DFT results

| Compound | Symmetry | System | Functional | Isotropic ¹¹B hyperfine coupling constant [MHz] | ¹¹B anisotropic hyperfine constant b (A∥ = a + 2b) [MHz] | Nuclear quadrupole coupling constant of ¹¹B [MHz] | Site spin magnetisation (Voronoi-cell integration) [electrons] |
|---|---|---|---|---|---|---|---|
| BN | F-43m | interstitial N, charge +1, spin 1, about D2d symmetry, nucleus: B with 4 N at 1.55 to 1.56 Å, 6.04 Å from the atom with the most spin, mean of 8 alike | PBEsol on HSE06 geometries | 1.24 | 0.08 | 0.06 | 0.002 |